DFT results

[B2GP-PLYP-D3(BJ)//ωB97X-D3(BJ)] reaction C2H5F(g) + e⁻ → CH2FCH2⁻(g, weakly bound fragment complex) + H(g), parent molecule: fluoroethane (remark: not checked against measurements): thermochemical onset at 0 K = 2.44 eV